{"formula": "Al", "sg": "Fm-3m", "case": "In on Al's site at the 1/2⟨110⟩ 60° dislocation, Burgers vector 1/2⟨110⟩, line along ⟨110⟩, glide plane (111), one defect per 8.5 Å of line", "xc": "PBEsol", "d_NN(In) at the dislocation core [Å]": 2.84, "Löwdin charge on In at the dislocation core [e]": -0.06, "distance of the lowest-energy site from the dislocation core centre [Å]": 2.9, "percentage excess in Voronoi volume at its preferred site in the pristine core [%]": 8.2}